Calculated properties

Compound  Space group  Case  Theory  Remark  Specific surface energy [J/m2]  lab value
α-cristobalite SiO<sub>2</sub>(001) surface  -  7.0 Å thick  MACE-MPA-0 (machine-learned potential)  -  1.91  SiO2 (amorphous): mean surface energy 0.259 J/m² (296 K, heat of solution)
TiO<sub>2</sub>(B)  -  (001) face, 12.4 Å thick  DFT (LDA)  -  0.74  TiO2 (rutile, P42/mnm): mean surface energy 2.2 J/m² (anhydrous surface)
ordered Ga<sub>0.25</sub>Al<sub>0.75</sub>(100) surface  P2<sub>1</sub>/m  19.9 Å thick  DFT-PBEsol  doubtful: it includes the strain energy of another functional's geometry  0.88  -
IrCuAl<sub>3</sub>(11-20) surface  P3m1  8.4 Å thick  SevenNet-l3i5 (machine-learned potential)  -  1.37  -
GaTa4Se8  F-43m  (001) surface, 15.5 Å film  PET-OMat-S (machine-learned potential)  -  0.27  -
ZrO2  P42/nmc  (100) surface, 9.0 Å film  DFT-PBE  doubtful: it includes the strain energy of another functional's geometry  1.37  ZrO2 (tetragonal, P42/nmc): mean surface energy 0.9 J/m² (nanostructure, surface enthalpy, nanocrystalline samples, area from XRD crystallite size, oxide melt solution calorimetry)
Heusler VMn<sub>2</sub>Al(110) surface  -  4.1 Å thick  r2SCAN+rVV10  doubtful: it includes the strain energy of another functional's geometry  2.23  -
Na2Au3  Immm  (100) surface, 9.5 Å film  PBE+D3(BJ)  doubtful: it includes the strain energy of another functional's geometry  0.85  -
Cs<sub>2</sub>S<sub>3</sub>(100) surface  Cmc2<sub>1</sub>  11.4 Å thick  DFT-PBEsol  -  0.19  -
HfOs<sub>2</sub> Laves phase(10-10) surface  -  4.5 Å thick  DFT-PBE  -  2.73  -
ordered Zr<sub>0.5</sub>Ti<sub>0.5</sub>Si(100) surface  Pmn2<sub>1</sub>  7.4 Å thick  DFT (LDA)  doubtful: it includes the strain energy of another functional's geometry  2.18  -
C54 TiSi<sub>2</sub>(100) surface  -  6.0 Å thick  optB88-vdW  doubtful: it includes the strain energy of another functional's geometry  2.15  -
RbK5Cl6  C2/m  (010) surface, 20.0 Å film  DFT-PBE  doubtful: it includes the strain energy of another functional's geometry  0.26  -
tetragonal SrC<sub>2</sub>(110) surface  I4/mmm  5.8 Å thick  PET-MAD-S 1.6 (machine-learned potential)  -  0.39  -
La<sub>2</sub>Bi(100) surface  I4/mmm  9.3 Å thick  DFT-PBEsol  -  0.90  -
NbMo2  P-3m1  (10-10) surface, 13.1 Å film  AM05  doubtful: the cells may differ in a second way, such as a distortion that only some of them made, so their differences needn't come from the stated change  2.65  -
IrNiGeSi(110) surface  Pmm2  4.5 Å thick  DFT (LDA)  doubtful: it includes the strain energy of another functional's geometry  1.38  -
WC-type VN  P-6m2  (11-20) surface, 5.4 Å film  DFT-PBEsol  -  3.61  -
wurtzite GaAs  P63mc  (10-10) surface, 10.5 Å film  DFT-r2SCAN  -  0.62  GaAs (zinc-blende, F-43m): surface energy 0.86 J/m² ((110) face)
ordered In<sub>0.5</sub>Ga<sub>0.5</sub>As(010) surface  Cm  4.1 Å thick  PET-OMAD-S (machine-learned potential)  -  0.49  -
ordered W<sub>0.5</sub>Mo<sub>0.5</sub>(010) surface  Cmmm  6.7 Å thick  PW91  doubtful: it includes the strain energy of another functional's geometry  3.04  -
In<sub>2</sub>AlP<sub>2</sub>As(11-20) surface  P3m1  4.2 Å thick  PBEsol+D3  doubtful: it includes the strain energy of another functional's geometry  0.75  -
In<sub>2</sub>GaAl<sub>3</sub>P<sub>3</sub>As<sub>3</sub>(010) surface  Cm  18.2 Å thick  DFT-r2SCAN  -  0.82  -
Au<sub>2</sub>Ge<sub>2</sub>Te<sub>5</sub>(11-20) surface  P-3m1  6.3 Å thick  PET-OMAD-S (machine-learned potential)  -  0.45  -
NiP<sub>2</sub>O<sub>6</sub>(11-20) surface  P-31m  6.7 Å thick  DFT-r2SCAN  not the ground state; doubtful: it includes the strain energy of another functional's geometry  1.48  -
ordered Cd<sub>0.5</sub>Hg<sub>0.5</sub>Se(11-20) surface  P3m1  8.7 Å thick  DFT-PBEsol  -  0.23  -
Al<sub>4</sub>GeO<sub>8</sub>(001) surface  C2/m  15.2 Å thick  rigid-ion Morse (force field)  -  2.41  -
ordered PtGe<sub>0.5</sub>Si<sub>0.5</sub>(010) surface  Pmc2<sub>1</sub>  12.2 Å thick  PET-OMAD-S (machine-learned potential)  -  1.87  -
MoAlSi(0001) surface  P3<sub>2</sub>12  11.0 Å thick  PET-MAD-S 1.6 (machine-learned potential)  -  2.33  -
ZrTi<sub>2</sub>C<sub>3</sub>(10-10) surface  P-3m1  11.0 Å thick  DFT-PBE  -  3.80  -
C49 ZrSi<sub>2</sub>(001) surface  -  11.0 Å thick  PET-OMat-S (machine-learned potential)  -  1.52  -
Pb<sub>2</sub>SnSe<sub>2</sub>Te(010) surface  Imm2  12.4 Å thick  DFT-PBE  doubtful: it includes the strain energy of another functional's geometry  0.09  -